Simulation summary

compound  symmetry  case  functional  remark  result
alpha-Al2O3  R-3c  Mg on Al's site next to Mg on Al's site, in its lowest form at each charge  HSE  not checked against measurements  (-/0) defect level above the top of the valence band 0.86 eV; pressure coefficient of the (0/-1) charge transition level with respect to the valence band edge -2 meV/GPa; pressure coefficient of the depth of the (0/-1) charge transition level below the conduction band edge 53 meV/GPa
Zn4SeS3  P-43m  Re on Zn's site, an ordered alloy  r²SCAN with HSE06 band edges  spin-orbit coupling matters here, and is left out; less sure for a partly filled d or f shell; the host's gap may be too narrow  (+/2+) defect level above the top of the valence band 0.76 eV; (+/2+) defect level below the bottom of the conduction band 2.28 eV; (0/+) defect level above the top of the valence band 2.01 eV; (0/+) defect level below the bottom of the conduction band 1.02 eV; (-/0) defect level above the top of the valence band 2.83 eV; (-/0) defect level below the bottom of the conduction band 0.20 eV
diamond cubic silicon  -  chlorine–arsenic complex (Clᵢ–As_Si), spin magnetic moments of 1 and 0 μB in charge states +1 and 0, respectively, metastable in charge state +1  DD-r²SCAN  it has rearranged away from the named sites; one charge is never the lowest (negative U)  (0/+) defect level above the top of the valence band 0.18 eV; (0/+) defect level below the bottom of the conduction band 0.97 eV
rhombohedral LAO  R-3c, No. 167  hydrogen–strontium complex (Hᵢ–Sr_La), most stable configuration of each charge state  HSE  not checked against measurements  (0/+) defect level above the top of the valence band 0.14 eV
w-aluminum nitride  -  vacancy–silicon complex (V_Al–Si_Al), total magnetic moment 2 μB for q = 0 and 1 μB for q = -1  r²SCAN  this method missed its lab check  (-/0) defect level above the top of the valence band 1.54 eV; (-/0) defect level below the bottom of the conduction band 3.37 eV
wurtzite gallium nitride  -  manganese–lithium complex (Mn_Ga–Li_Ga), most stable configuration of each charge state  DD-r²SCAN  not checked against measurements  (2-/-) defect level above the top of the valence band 2.03 eV; pressure coefficient of the (-1/-2) charge transition level with respect to the valence band edge 18 meV/GPa; pressure coefficient of the depth of the (-1/-2) charge transition level below the conduction band edge 20 meV/GPa
4H-silicon carbide  -  hydrogen–titanium complex (Hᵢ–Ti_Si), most stable configuration of each charge state  HSE  not checked against measurements  (-/+) defect level above the top of the valence band 1.83 eV; pressure coefficient of the (+1/-1) charge transition level with respect to the valence band edge -4 meV/GPa; pressure coefficient of the depth of the (+1/-1) charge transition level below the conduction band edge 7 meV/GPa
C-type yttria  -  hafnium–aluminum complex (Hf_Y–Al_Y), most stable configuration of each charge state  HSE  not checked against measurements  (0/+) defect level above the top of the valence band 5.05 eV; pressure coefficient of the (+1/0) charge transition level with respect to the valence band edge 17 meV/GPa; pressure coefficient of the depth of the (+1/0) charge transition level below the conduction band edge 12 meV/GPa
cubic aluminum phosphide  -  manganese at the aluminum position (Mn_Al)  HSE  less sure for a partly filled d or f shell; this method missed its lab check  (0/+) defect level above the top of the valence band 0.16 eV; (0/+) defect level below the bottom of the conduction band 2.12 eV; (-/0) defect level above the top of the valence band 0.67 eV; (-/0) defect level below the bottom of the conduction band 1.61 eV
Al₇BN₈  Cm, No. 8  cerium at the boron position (Ce_B), ordered alloy  r²SCAN with HSE06 band edges  less sure for a partly filled d or f shell; the host's gap may be too narrow; not checked against measurements  (0/+) defect level above the top of the valence band 2.58 eV; (0/+) defect level below the bottom of the conduction band 2.50 eV
Mg on S's site in free-standing monolayer 2H-WS2  -  -  rev-vdW-DF2  such values missed their lab check  (-/0) defect level above the top of the valence band 1.61 eV; (-/0) defect level below the bottom of the conduction band 0.25 eV; (0/-1) transition level referenced to vacuum -4.32 eV
fluorite cerium dioxide  -  calcium at the cerium position (Ca_Ce)  DD-RSH-CAM  r2SCAN misplaces the host's 4f levels  (+/2+) defect level above the top of the valence band 0.94 eV; (+/2+) defect level below the bottom of the conduction band 4.19 eV; (2-/+) defect level above the top of the valence band 1.73 eV; (2-/+) defect level below the bottom of the conduction band 3.40 eV
beta-silicon nitride  -  hydrogen–magnesium complex (Hᵢ–Mg_Si), total magnetic moment 1 μB for q = -2 and 0 μB for q = -3  HSE  one charge is never the lowest (negative U); it has rearranged away from the named sites; the pair isn't bound at some charges  (3-/2-) defect level above the top of the valence band 3.57 eV; (3-/2-) defect level below the bottom of the conduction band 2.20 eV
MgZn₇Se₈  F-43m, No. 216  arsenic interstitial (Asᵢ), ordered alloy  r²SCAN with HSE06 band edges  a lower state may be missing; the host's gap may be too narrow  (0/+) defect level above the top of the valence band 1.42 eV; (0/+) defect level below the bottom of the conduction band 1.08 eV; (-/0) defect level above the top of the valence band 1.74 eV; (-/0) defect level below the bottom of the conduction band 0.75 eV
HZO  Cmmm, No. 65  silver at the zirconium position (Ag_Zr)  G₀W₀@r²SCAN + r²SCAN relaxation energies  less sure for a partly filled d or f shell; a charge may not be stable; the host's gap may be too narrow; not converged with the cell's size; not checked against measurements  (0/+) defect level above the top of the valence band 0.94 eV
monoclinic hafnia  P2₁/c, No. 14  nitrogen–tin complex (Nᵢ–Sn_Hf), most stable configuration of each charge state  HSE  not checked against measurements  (-/0) defect level above the top of the valence band 2.52 eV; pressure coefficient of the (0/-1) charge transition level with respect to the valence band edge 5 meV/GPa; pressure coefficient of the depth of the (0/-1) charge transition level below the conduction band edge -5 meV/GPa
boron nitride  F-43m, No. 216  nickel at the boron position (Ni_B), total magnetic moment 2 μB for q = -1 and 1 μB for q = -2  HISS  this method missed its lab check  (2-/-) defect level above the top of the valence band 5.62 eV; (2-/-) defect level below the bottom of the conduction band 1.03 eV
rutile magnesium fluoride  -  ruthenium interstitial (Ruᵢ)  HSE  a lower state may be missing; less sure for a partly filled d or f shell; the host's gap may be too narrow; this method missed its lab check  (-/0) defect level above the top of the valence band 8.41 eV; (-/0) defect level below the bottom of the conduction band 1.06 eV; (2-/-) defect level above the top of the valence band 8.90 eV; (2-/-) defect level below the bottom of the conduction band 0.57 eV
low quartz (silica)  -  nitrogen–boron complex (N_O–B_Si), most stable configuration of each charge state  HSE  the spin is unsure; its two charges lie on unlike sites or axes; not checked against measurements  (0/+) defect level above the top of the valence band 2.33 eV; pressure coefficient of the (+1/0) charge transition level with respect to the valence band edge 146 meV/GPa; pressure coefficient of the depth of the (+1/0) charge transition level below the conduction band edge -41 meV/GPa
Ga3AlP4  P-43m  Mo on Al's site, an ordered alloy  DD-RSH-CAM  less sure for a partly filled d or f shell  (0/+) defect level above the top of the valence band 1.18 eV; (0/+) defect level below the bottom of the conduction band 1.19 eV; (-/0) defect level above the top of the valence band 1.70 eV; (-/0) defect level below the bottom of the conduction band 0.68 eV
hexagonal lanthana  P-3m1, No. 164  nitrogen at the oxygen position (N_O), spin magnetic moments of 0 and 1 μB in charge states +7 and +6, respectively, metastable in charge state +7  r²SCAN  it has rearranged away from the named sites; one charge is never the lowest (negative U); an unsure charge correction; one charge would lose its carrier to a band; the host itself traps this carrier about as well; this method missed its lab check  (6+/7+) defect level above the top of the valence band -0.68 eV; (6+/7+) defect level below the bottom of the conduction band 4.90 eV
zinc-blende GaAs  F-43m  interstitial Rh, net spin 2 μB at charge +1 and 1 μB at charge 0  r²SCAN  this method missed its lab check  (0/+) defect level above the top of the valence band 0.59 eV; (0/+) defect level below the bottom of the conduction band 0.37 eV
GaAl7N8  Cm  Ca on Ga's site, an ordered alloy  DD-RSH-CAM  a lower state may be missing; this method missed its lab check  (+/2+) defect level above the top of the valence band 0.43 eV; (+/2+) defect level below the bottom of the conduction band 5.55 eV; (0/+) defect level above the top of the valence band 1.04 eV; (0/+) defect level below the bottom of the conduction band 4.95 eV; (-/0) defect level above the top of the valence band 1.67 eV; (-/0) defect level below the bottom of the conduction band 4.32 eV
rutile tin dioxide  -  tantalum–nitrogen complex (Ta_Sn–N_O), most stable configuration of each charge state  DD-r²SCAN  the pair may not be bound; its two charges lie on unlike sites or axes; not checked against measurements  (0/+) defect level above the top of the valence band 2.20 eV; pressure coefficient of the (+1/0) charge transition level with respect to the valence band edge -6 meV/GPa; pressure coefficient of the depth of the (+1/0) charge transition level below the conduction band edge 60 meV/GPa
antiferrodistortive STO  -  rhodium at the titanium position (Rh_Ti), total magnetic moment 2 μB for q = +1 and 1 μB for q = 0  HISS  depends on the cell's size; may include a distortion of the host itself; this method missed its lab check  (0/+) defect level above the top of the valence band 1.11 eV; (0/+) defect level below the bottom of the conduction band 2.95 eV
B-Nb2O5  C2/c  Zn on Nb's site  DD-RSH-CAM  -  (2+/3+) defect level above the top of the valence band 0.92 eV; (2+/3+) defect level below the bottom of the conduction band 3.90 eV; (3-/0) defect level above the top of the valence band 2.28 eV; (3-/0) defect level below the bottom of the conduction band 2.54 eV
Ga₇AlAs₈  F-43m, No. 216  nitrogen interstitial (Nᵢ), ordered alloy  HSE  a lower state may be missing; spin-orbit coupling matters here, and is left out; this method missed its lab check  (-/0) defect level above the top of the valence band 1.07 eV; (-/0) defect level below the bottom of the conduction band 0.41 eV
monoclinic zirconium dioxide  P2₁/c, No. 14  zinc at the zirconium position (Zn_Zr), total magnetic moment 0 μB for q = 0 and 1 μB for q = -1  r²SCAN  one charge is never the lowest (negative U); this method missed its lab check  (-/0) defect level above the top of the valence band 0.79 eV; (-/0) defect level below the bottom of the conduction band 3.36 eV
an adatom of Mg on free-standing monolayer 2H-MoTe2  -  -  HSE  the defect holds the carrier little better than the perfect sheet does; such values missed their lab check  (-/0) defect level above the top of the valence band 1.61 eV; (-/0) defect level below the bottom of the conduction band -0.04 eV; (0/-1) transition level referenced to vacuum -3.60 eV
cristobalite-like GeSe2  I-42d  Pt on Ge's site  G₀W₀@r²SCAN + r²SCAN+rVV10 relaxation energies  spin-orbit coupling matters here, and is left out; less sure for a partly filled d or f shell; a lower state may be missing; not converged with the cell's size; not checked against measurements  (0/+) defect level above the top of the valence band 0.46 eV; (-/0) defect level above the top of the valence band 1.13 eV
silicon carbodiimide nitride  Aea2, No. 41  manganese interstitial (Mnᵢ)  HSE  a lower state may be missing; less sure for a partly filled d or f shell; the host's gap may be too narrow; this method missed its lab check  (+/2+) defect level above the top of the valence band 2.64 eV; (+/2+) defect level below the bottom of the conduction band 3.14 eV; (0/+) defect level above the top of the valence band 3.44 eV; (0/+) defect level below the bottom of the conduction band 2.34 eV; (-/0) defect level above the top of the valence band 3.75 eV; (-/0) defect level below the bottom of the conduction band 2.03 eV
vanadium on Mo's site beside O on Se's site in free-standing monolayer 2H-MoSe2  -  -  r²SCAN+rVV10+SOC  such values missed their lab check  (0/+) defect level above the top of the valence band -0.34 eV; (0/+) defect level below the bottom of the conduction band 1.80 eV; (+1/0) transition level referenced to vacuum -5.82 eV; (-/0) defect level above the top of the valence band 0.52 eV; (-/0) defect level below the bottom of the conduction band 0.95 eV; (0/-1) transition level referenced to vacuum -4.96 eV